Formula	Space group	Functional	c-axis hole effective mass [m0]
LaUTiO6	No. 163	r2SCAN+U	48